First-principles data

r2SCAN-D4/SMD//B3LYP-D4 with 12 explicit outer waters gives the aqueous half-reaction [MoO(OH)4]⁻ + H2O + H⁺ + e⁻ ⇌ [Mo(OH)5(H2O)]⁻ (remark: the method's mean absolute error on like measurements is 0.30 V) a standard potential E° vs. SHE of -0.76 V.